Computed values

r2SCAN gives CNTi2 (R-3m) a D(E) averaged from about 0.2 eV below to about 0.2 eV above EF of 0.302 states/eV per atom.
PBE predicts that a sheet of HfS2 has an E_vac − E_CBM of 5.8 eV.
r2SCAN gives hexagonal close-packed Li a D(E) averaged from about 0.4 eV below to about 0.4 eV above EF of 0.429 states/eV per atom.
LDA predicts that a neutral Ir vacancy in SrIr2 (Fd-3m) (24-atom cell) has a D(E) averaged from about 0.4 eV below to about 0.4 eV above EF of 0.946 states/eV per atom.